Computed values

Formula, Symmetry, Case, Method, Remark, "Nearest-neighbour distance of V in the bulk, charge state +1 [Å]", "q_Löwdin(V), bulk, defect charge +1 [e]"
SiC, "F-43m, no. 216", "vanadium on the silicon sublattice at the Si-core Lomer dislocation, Burgers vector 1/2⟨110⟩, line along ⟨110⟩, glide plane (001), core structure: 5/7 ring, one defect per 12.3 Å of line", DFT (r2SCAN), the crystal between the cell's cores is strongly sheared, 1.92, 1.18